DFT results

CH3C(CH2)OH* on Al-terminated RuAl(100) by r2SCAN+rVV10//rev-vdW-DF2 (remark: the same calculation in rev-vdW-DF2 missed its lab check on binding energies) → harmonic free energy of adsorption at 10 Pa (200 °C) 0.06 eV, harmonic free energy of adsorption at 10 Pa (300 °C) 0.34 eV, harmonic free energy of adsorption at 10 Pa (400 °C) 0.61 eV